DFT results

According to DFT-LDA, rhombohedral TlAgO₂ (R3̄m) ((112̄0)-plane biaxial strain: +1.2%) has a N(E) within ~0.2 eV of E_F of 0.244 states/eV per atom, an average Fermi velocity of 2.343 10⁵ m/s, a total energy per atom referenced to zero strain of 2.662 meV per atom and an average in-plane stress (tensile positive) of 2.244 GPa. At the optB86b-vdW level, orthorhombic Cu₇Ti₂ (Fmmm) shows a N(E) within ~0.2 eV of E_F of 0.685 states/eV per atom.